{"compound": "surface reaction Al(CH3)2ClI* → Al(CH3)2Cl* + I* over θ-CuAl2(101) (Al/Cu termination)", "method": "rev-vdW-DF2", "r(Al···I) of the scissile bond in the transition structure [Å]": 3.87, "TS imaginary mode frequency with a frozen slab (absolute value) [1/cm]": 29, "net adsorbate charge at the transition state from Bader analysis [e]": -0.67, "zero-point energy correction to the forward activation energy [eV]": -0.01}
{"compound": "2H-AlN", "system": "Ca_Al-H_i, net spin 0 μB at charge 0 and 1 μB at charge -1, in a metastable form at charge -1", "method": "DFT-HSE06", "remark": "one charge is never the lowest (negative U); from an extrapolated curve; such values missed their lab check", "reorganization energy in charge state -1, from the optimized geometry of charge state 0 [eV]": 1.76}